Within r²SCAN+rVV10, one CO molecule in Si36N22C28H54 model of a-SiCN:H at 39 at% H (saddle-point configuration, bottleneck ring of one model cell (13 Si, 10 C, 3 N), center-to-nearest-atom distance 1.81 Å in the undisturbed glass, minimum contact distance 2.27 Å (O···H)) (remark: the glass is a bond-switching model; for the intact gas, which may also react with the glass) is found to have a net Bader charge on the molecule of -0.03 e, a length of the intramolecular bond (r_intra) of 1.138 angstrom, a displacement of the most displaced atom of the amorphous host of 0.94 angstrom and an E_strain (glass) of 0.26 eV.
Within rev-vdW-DF2, Mo(110) slab with a CN adsorbate layer (slab area 1.12 × 10⁻¹⁴ cm² per cell) is found to have a work function at a coverage of 3.6 per nm² of 5.04 eV, a mean net charge per adsorbate from Bader analysis, coverage 3.6 per nm² of -1.31 e, a work function at a coverage of 4.5 per nm² of 5.12 eV, a mean net charge per adsorbate from Bader analysis, coverage 4.5 per nm² of -1.26 e, a work function at a coverage of 5.3 per nm² of 5.18 eV and a mean net charge per adsorbate from Bader analysis, coverage 5.3 per nm² of -1.22 e.
A surface Ti atom (bonded to H and 5 N; 0.1 Å above the adsorbate-free surface's top heavy atom) beside reacted tBuCOOH (split into C5H9O2 (on Ti) and H (on Ti)) on clean TiN(100) (surface coverage 0.86 nm⁻²) was studied in RPBE ΔSCF on r²SCAN+rVV10 geometries (remark: its lab check passed, but had no case like this; other products may be lower), where its Ti 2p3/2 CLS relative to the substrate component equals 0.19 eV.
gaseous TaMeCl2 (name: dichloro(methyl)tantalum) was studied in binary-encounter-Bethe (BEB) theory on Hartree-Fock orbitals with an ωB97M-V threshold (remark: not checked against measurements; Hartree-Fock's electronic state may differ from DFT's; a ground state's spin is unsure), where its total electron ionization (EI) cross-section maximum equals 13.9 Å² and its incident electron energy at maximum ionization cross section equals 70 eV.